{"compound": "AlO4N", "space_group": "P6_3/m, hexagonal", "system": "start: r²SCAN", "method": "G0W0@r²SCAN", "G0W0-corrected r2SCAN minimum direct band gap [eV]": 7.98, "Eg,dir − Eg (G0W0 on r2SCAN) [eV]": 0.29}
{"compound": "GeSb2Se6", "space_group": "P-31m, trigonal", "method": "r²SCAN+rVV10", "E_form [eV atom⁻¹]": -0.2}
{"compound": "GaMoLa", "space_group": "Pmmn, orthorhombic", "method": "r2SCAN meta-GGA", "largest atomic magnetic moment [Bohr magnetons]": 0.13, "saturation magnetic polarisation Js [T]": 0.01, "abs(P(EF)) [%]": 21}
{"compound": "Bi2SbSe5", "space_group": "P2/m, monoclinic", "method": "PET-MAD, harmonic, on a structure that the potential relaxed and DFT didn't", "lowest zone-center optical phonon frequency (MLIP, imaginary shown as negative) [cm^-1]": -26, "maximum phonon frequency at Γ from a machine-learned interatomic potential (no NAC) [cm^-1]": 275, "lowest cell-doubling zone-boundary phonon frequency (MLIP, imaginary modes shown as negative) [cm^-1]": -44, "wavenumber of the largest imaginary mode from a machine-learned force field (written as negative, 0 if absent) [cm^-1]": -44, "maximum phonon frequency (machine-learning potential) [cm^-1]": 275}